Within DFT-LDA, Sc6Ga2N (Fm-3m) (remark: doubtful: it includes the strain energy of another functional's geometry) is found to have an E_f of -0.91 eV/atom.